Al₅La₉S₂₁ (P6₃) was studied in r2SCAN+U ΔSCF, scaled to measurement, where its estimated lowest 4f→5d absorption energy of Ce³⁺ equals 2.79 eV.
Within G0W0 with the Wannier-Mott model (from r2SCAN), HgZn3Te4 (Pmn21) (remark: with the binding by the Wannier-Mott model) is found to have a calculated optical energy gap from BSE on top of G0W0 of 1.80 eV and a lowest direct excitonic transition energy from G₀W₀ and the Bethe–Salpeter equation of 1.80 eV.